| formula | space group | system | method | remark | result | expt. |
|---|---|---|---|---|---|---|
| 4H-silicon carbide | P63mc, No. 186 | Ir at the Si position, on the hexagonal site of Si, net spin 1 μB at charge 0 and 2 μB at charge -1 | HISS | this method missed its lab check | acceptor ionization energy (0/-1) 2.58 eV; (0/-1) charge transition level below the CBM 1.11 eV | - |
| Ge vacancy (V_Ge) in a free-standing puckered GeS monolayer | - | - | dielectric-dependent range-separated hybrid r²SCAN | the defect holds the carrier little better than the perfect sheet does; an unsure charge correction; such values missed their lab check | (+2/+1) charge transition level above the VBM -0.38 eV; (+2/+1) charge transition level below the CBM 3.84 eV; position of the +2/+1 defect transition level relative to E_vac -6.53 eV | - |
| monoclinic hafnium oxide | - | Pb at the Hf position, net spin 1 μB at charge +1 and 0 μB at charge 0 | DFT-HSE06 | the host itself traps this carrier about as well | (+1/0) charge transition level above the VBM 0.20 eV; donor ionization energy (+1/0) 5.52 eV | - |
| Al_Se in free-standing monolayer 2H-MoSe2 | - | - | dielectric-dependent range-separated hybrid r²SCAN | such values missed their lab check | (+1/0) charge transition level above the VBM 0.42 eV; donor ionization energy (+1/0) 2.02 eV; position of the +1/0 defect transition level relative to E_vac -5.57 eV; acceptor ionization energy (0/-1) 1.40 eV; (0/-1) charge transition level below the CBM 1.04 eV; position of the 0/-1 defect transition level relative to E_vac -4.59 eV | - |
| HfZrO4 (HZO) | P-1, No. 2 | interstitial P, an ordered alloy | DFT-HSE06 | a lower state may be missing; the host's gap may be too narrow; this method missed its lab check | (+3/+1) charge transition level above the VBM 3.61 eV; (+3/+1) charge transition level below the CBM 1.83 eV; (+1/-1) charge transition level above the VBM 4.17 eV; (+1/-1) charge transition level below the CBM 1.28 eV; (-1/-3) charge transition level above the VBM 4.49 eV; (-1/-3) charge transition level below the CBM 0.96 eV | - |
| c-silicon | - | interstitial C, in its lowest form at each charge | DFT-r2SCAN | - | (+1/0) charge transition level above the VBM 0.11 eV; dε(+1/0)/dP, referenced to the VBM -11 meV/GPa; d[E_C − ε(+1/0)]/dP -7 meV/GPa | Si (Fd-3m): defect level above the valence band = 0.27 eV (for C, interstitial, donor, (+/0)) |
| tungstenite (tungsten disulfide) | P63/mmc, No. 194 | interstitial Co | r²SCAN+rVV10 with HSE06 band edges | a lower state may be missing; less sure for a partly filled d or f shell | (+1/0) charge transition level above the VBM 0.60 eV; donor ionization energy (+1/0) 0.98 eV; acceptor ionization energy (0/-1) 0.89 eV; (0/-1) charge transition level below the CBM 0.69 eV | - |
| alpha-quartz silica | P3221, No. 154 | vanadium at the Si position, in its lowest form at each charge | DFT-r2SCAN | not checked against measurements | (+1/0) charge transition level above the VBM 2.50 eV; dε(+1/0)/dP, referenced to the VBM 36 meV/GPa; d[E_C − ε(+1/0)]/dP 57 meV/GPa | - |